Calculated properties

## 3-layer stack of α-In2Se3 (fourfold side down) in AbBcA BaAcB AbBcA stacking, sites lettered from the bottom, anions in capitals
optB86b-vdW results
remark: not checked against measurements; rough, as the gap is nearly or fully closed; sensitive to the choice of valence shells
interlayer binding energy (per interface): 20.47 meV/Å²

## 6L WSe2 (AbA BcB AbA BcB CaC AbA), sites lettered from the bottom, anions in capitals
LDA results
remark: not checked against measurements
valence band maximum relative to the vacuum above: -5.161 eV
conduction band minimum relative to the vacuum above: -4.244 eV

## 2H-aluminium nitride, Sc–Sc defect pair (ScAl–ScAl), in its lowest form at each charge
HSE06 results
remark: not checked against measurements
lowest principal value of the elastic dipole (positive if it expands the crystal) (charge -1, Fermi level at the valence band top): 13.6 eV
middle principal value of the elastic dipole (positive if it expands the crystal) (charge -1, Fermi level at the valence band top): 25.5 eV
highest principal value of the elastic dipole (positive if it expands the crystal) (charge -1, Fermi level at the valence band top): 28.0 eV

## otherwise H-covered Si(001)-2×1, reaction Ga(CH3)2* + H* → GaCH3* + CH4(g) (elimination from an adsorbed fragment; the group's CH3 leaves with the other site's H) at neighbouring atoms of two dimers in one row (Ge-Ga(CH3)2 and Ge-H), 2.36 nm² cell
HSE06-D3(BJ)//r²SCAN+rVV10 with a ωB97M-V cluster correction results
remark: not checked against measurements
activation barrier: 1.98 eV
reverse barrier (from the adsorbed products): 1.81 eV

## a-In–Ga–Zn–O with cation ratio In:Ga:Zn = 3:2:1, In atom (bonded to 5 O and 1 H; to 6 O without the defect; 2.23 Å from the defect) at an O vacancy holding two H (charge +2; as one H on metal and a hydroxyl; the missing O was bonded to 3 In and 1 Ga; nearest metals In at 2.1 Å, In at 2.2 Å, Ga at 2.4 Å, In at 2.4 Å and Ga at 3.7 Å)
HSE06 on r²SCAN geometries results
remark: such values missed their lab check, which had only other elements; a learned potential made the glass
quadrupole coupling C_Q of ¹¹⁵In: 204 MHz

## free-standing rock-salt (Fm-3m) GaN(100) slab with 8 cation layers, 2×2 cell, with 2 H2O taken up on each face per 36 Å² cell
r²SCAN+rVV10 results
remark: the same calculation in HSE06 missed its lab check; it may have no barrier to the lower form; sensitive to the arrangement of H; only metastable; the k-mesh can miss a band edge
ionisation energy (from the bulk band edge, mean of both faces): 1.50 eV

## rutile stannic oxide (P42/mnm), Ni-for-Sn substitution (NiSn), charge -2, spin 1, about D2h symmetry, nucleus: Sn with 6 O at 2.01 to 2.10 Å, 3.14 Å from the atom with the most spin, mean of 2 alike
DD-PBE0 on HSE06 geometries results
remark: the isotropic part lacks core polarization
isotropic ¹¹⁹Sn hyperfine coupling a: 31.6 MHz
axial ¹¹⁹Sn hyperfine coupling b (A∥ = a + 2b): 1.08 MHz

## interstitial O at the (11-21)[1-100] symmetric tilt grain boundary in hcp Ti, one O atom per 0.25 nm² of boundary, pulled along its normal at 0 K with the lateral lattice held, 36-site bicrystal 5.1 Å across at its narrowest with boundaries 13 Å apart
PBEsol results
remark: not checked against measurements; a lower structure of the boundary may exist; the cell's two boundaries interact; the boundary hardly binds this guest, so it's unlikely to reach this coverage; the boundary with O rearranged before its highest stress; the clean boundary gave way in part first, so it may depend much on the loading steps; too small to tell from the scatter between runs
change in the ideal tensile strength from the clean boundary's: -3.4 %